{"compound": "SnSrF2I2", "system": "two-dimensional crystal, using the CaSnF2I2 cell parameters", "method": "HSE06 hybrid DFT", "remark": "doubtful", "electron affinity χ [eV]": 3.25}
{"compound": "CoCl2", "system": "sheet, +3.6% biaxial strain in its plane", "method": "r2SCAN meta-GGA", "electron affinity χ [eV]": 5.43}
{"compound": "TlTeCl", "system": "two-dimensional crystal", "method": "PBE+D3(BJ)", "electron affinity χ [eV]": 5.43}
{"compound": "BiSbSeTe2", "system": "two-dimensional crystal, biaxial strain ε∥ = +1%", "method": "WC", "electron affinity χ [eV]": 3.93}